First-principles data

An O atom (bonded to 3 Ga at 1.83 to 2.18 Å) in amorphous form of Ga<sub>2</sub>O<sub>3</sub> (defect-free, quenched sample 8) was studied in r2SCAN with semicore states (remark: such values missed their lab check; a learned potential made the glass), where its quadrupole coupling C_Q of ¹⁷O equals 5.97 MHz. Within LAK on r2SCAN geometries, an O atom (bonded to 4 In; 3.16 Å from the defect) at interstitial H (charge +1; as a hydroxyl; nearest metals Zn at 2.4 Å, Zn at 2.6 Å, In at 2.7 Å, In at 2.9 Å and In at 2.9 Å) in amorphous In-Zn-O with In:Zn = 2:1 (remark: such values missed their lab check; a learned potential made the glass) is found to have a quadrupole coupling C_Q of ¹⁷O of -2.66 MHz. Within DFT-r2SCAN, an O atom (bonded to 1 In, 1 Ga and 1 Zn; 3.23 Å from the defect) at interstitial H (charge -1; as H on metal; nearest metals In at 1.8 Å, In at 1.9 Å, Zn at 2.7 Å, Zn at 3.0 Å and In at 3.2 Å) in non-crystalline In–Ga–Zn oxide with [In]:[Ga]:[Zn] = 2:1:1 (remark: such values missed their lab check; a learned potential made the glass; usually not the lowest form at this charge) is found to have a quadrupole coupling C_Q of ¹⁷O of 2.03 MHz and a field-gradient asymmetry η of 0.61. Within LAK on r2SCAN geometries, an O atom (bonded to 1 In and 2 Ga; 2.67 Å from the defect) at an O vacancy holding one H (charge -1; as H on metal; the missing O was bonded to 2 In, 1 Ga and 1 Zn; nearest metals In at 1.8 Å, Zn at 1.9 Å, Ga at 2.3 Å, In at 2.6 Å and Zn at 3.0 Å) in amorphous form of InGaZnO<sub>4</sub> (remark: such values missed their lab check; a learned potential made the glass; it may ionize in a larger cell; metals trap two of the electrons, and in HSE06 such forms are almost never as stable as charge +1) is found to have a quadrupole coupling C_Q of ¹⁷O of 5.74 MHz. An O atom (bonded to 4 In; 3.06 Å from the defect) at interstitial H (charge -1; as H on metal; nearest metals In at 1.8 Å, Ga at 2.1 Å, In at 2.7 Å, In at 2.9 Å and In at 3.3 Å) in amorphous In-Ga-O with In:Ga = 3:1 was studied in HSE06 on r2SCAN geometries (remark: such values missed their lab check; a learned potential made the glass; usually not the lowest form at this charge), where its quadrupole coupling C_Q of ¹⁷O equals -1.60 MHz. An O atom (bonded to 2 In, 1 Ga and 1 Zn; 2.54 Å from the defect) at an O vacancy (charge +2; the missing O was bonded to 2 In and 2 Zn; nearest metals In at 2.3 Å, In at 2.5 Å, Zn at 2.5 Å, Zn at 2.7 Å and Zn at 2.8 Å) in non-crystalline In–Ga–Zn oxide with [In]:[Ga]:[Zn] = 5:1:3 was studied in DFT-r2SCAN (remark: such values missed their lab check; a learned potential made the glass; includes a lasting rearrangement of the glass), where its quadrupole coupling C_Q of ¹⁷O equals 1.15 MHz and its field-gradient asymmetry η equals 0.67. Within HSE06 on r2SCAN geometries, an O atom (bonded to 2 In and 2 Zn; 3.22 Å from the defect) at an O vacancy with one H 2.6 Å away (charge -1; as H on metal; the missing O was bonded to 2 In and 2 Zn; the metals nearest to the vacant site are In at 1.6 Å, In at 1.9 Å, Zn at 2.6 Å, Zn at 2.7 Å and Zn at 2.9 Å) in non-crystalline In–Ga–Zn oxide with [In]:[Ga]:[Zn] = 5:1:6 (remark: such values missed their lab check; a learned potential made the glass; it may ionize in a larger cell; metals trap two of the electrons, and in HSE06 such forms are almost never as stable as charge +1) is found to have a quadrupole coupling C_Q of ¹⁷O of 2.13 MHz. Within LAK on r2SCAN geometries, an O atom (bonded to 4 In at 2.14 to 2.26 Å) in amorphous In-Zn-O with In:Zn = 5:1 (defect-free, quenched sample 6) (remark: such values missed their lab check; a learned potential made the glass) is found to have a quadrupole coupling C_Q of ¹⁷O of 2.34 MHz.